Calculated properties

Within r²SCAN, orthorhombic RuSiSm<sub>2</sub> (Amm2, no. 38) is found to have an average formation energy E<sub>f</sub> for a vacancy set of 2.13 eV.
Within r²SCAN, tetragonal IrO<sub>6</sub>V<sub>2</sub> (P4<sub>2</sub>/mnm, no. 136) is found to have an atomic volume of 10 A^3/atom.